{"formula": "MnCuPt8", "sg": "P4/m", "xc": "PBEsol", "remark": "not the ground state", "bulk modulus [GPa]": 254}
{"formula": "ThNa2P2", "sg": "P-3m1", "xc": "PET-OMat-S+D3(BJ) (machine-learned potential)", "bulk modulus [GPa]": 55}